DFT results

gaseous TiI2, name: titanium diiodide
functional: ωB97M-V//ωB97X-D3(BJ)
vertical ionization energy: 8.30 eV

gaseous IrBr(CO)2, name: bromodicarbonyliridium
functional: ωB97M-V//ωB97X-D3(BJ)
remark: not checked against measurements
vertical ionization energy: 9.39 eV
adiabatic ionization energy: 9.14 eV
vertical electron affinity: 1.66 eV
adiabatic electron affinity: 2.10 eV
anion vertical detachment energy: 2.61 eV

gaseous ZnEt2(PMe3), name: diethyl(trimethylphosphine)zinc
functional: PBE0-D3(BJ)//ωB97X-D3(BJ)
remark: not checked against measurements
vertical ionization energy: 7.43 eV
adiabatic ionization energy: 6.54 eV

gaseous Nb(NEt2)3, name: tris(diethylamido)niobium
functional: ωB97M-V//ωB97X-D3(BJ)
remark: not checked against measurements
vertical ionization energy: 5.47 eV
adiabatic ionization energy (the cation is rearranged): 4.86 eV
adiabatic electron affinity: 0.32 eV
anion vertical detachment energy: 0.76 eV

gaseous NbF5(OH2), name: aquapentafluoroniobium
functional: r²SCAN-D4//ωB97X-D3(BJ)
remark: not checked against measurements
vertical ionization energy: 12.86 eV
adiabatic ionization energy (the cation is rearranged): 11.53 eV
vertical electron affinity: 0.62 eV
adiabatic electron affinity: 1.29 eV
anion vertical detachment energy: 2.10 eV

gaseous Mg(CF3)2, name: bis(trifluoromethyl)magnesium
functional: ωB97M-V//ωB97X-D3(BJ)
remark: not checked against measurements
vertical ionization energy: 10.66 eV
adiabatic ionization energy (the cation is rearranged): 9.44 eV
vertical electron affinity: 0.33 eV
adiabatic electron affinity: 1.28 eV
anion vertical detachment energy: 2.00 eV

gaseous BMe2(NH3), name: amminedimethylboron
functional: PBE0-D3(BJ)//ωB97X-D3(BJ)
remark: not checked against measurements
vertical ionization energy: 5.56 eV
adiabatic ionization energy: 4.64 eV

gaseous AlMe2(NEt2), name: (diethylamido)dimethylaluminium
functional: B2GP-PLYP-D3(BJ)//ωB97X-D3(BJ)
vertical ionization energy: 7.97 eV

gaseous 1,3-C4H6, name: 1,3-butadiene
functional: PBE0-D3(BJ)//ωB97X-D3(BJ)
vertical ionization energy: 8.90 eV
adiabatic ionization energy: 8.68 eV

gaseous ScCl2(OMe), name: dichloro(methoxo)scandium
functional: CCSD(T)//ωB97X-D3(BJ)
remark: not checked against measurements
vertical ionization energy: 11.04 eV
adiabatic ionization energy: 10.28 eV
vertical electron affinity: 0.91 eV
adiabatic electron affinity: 1.10 eV
anion vertical detachment energy: 1.35 eV

gaseous AlHF2, name: difluorohydridoaluminium
functional: B2GP-PLYP-D3(BJ)//ωB97X-D3(BJ)
vertical ionization energy: 13.14 eV
adiabatic ionization energy: 11.83 eV

gaseous BFBr2, name: dibromofluoroborane
functional: B2GP-PLYP-D3(BJ)//ωB97X-D3(BJ)
vertical ionization energy: 10.93 eV
adiabatic ionization energy: 10.67 eV